MoSe2, isolated sheet, in-plane εxx = εyy = +0.5%; DFT-PBEsol; lowest zone-center optical phonon frequency (negative if imaginary) 167.0 cm-1
GeSiC2 (P-6m2, No. 187), +1.5% biaxial strain in (0001), no Poisson relaxation; PBE+D3(BJ); lowest zone-center optical phonon frequency (negative if imaginary) 41.82 cm-1; mean electronic dielectric constant ε∞ 9.614
cubic perovskite PbSnO3; CHGNet 0.3.0 (machine-learned potential); lowest zone-center optical phonon frequency (negative if imaginary) -174.8 cm-1
In3P2As (I-4m2, No. 119); vdW-DF2; lowest zone-center optical phonon frequency (negative if imaginary) 50.67 cm-1
rammelsbergite (NiAs2), uniaxially strained by +3.6% along [010], zero transverse strain; DFT-PBEsol; lowest zone-center optical phonon frequency (negative if imaginary) 114.1 cm-1
Zn4TeSe3 (P-43m, No. 215); DFT-PBEsol; lowest zone-center optical phonon frequency (negative if imaginary) 65.17 cm-1
Sc2InAl2N5 (R-3m, No. 166), -1% uniaxial strain parallel to [0001]; DFT-PBEsol; lowest zone-center optical phonon frequency (negative if imaginary) 114.9 cm-1
SiGe (Pmma), -1.6% uniaxial strain along [001]; DFT-PBE; lowest zone-center optical phonon frequency (negative if imaginary) 97.41 cm-1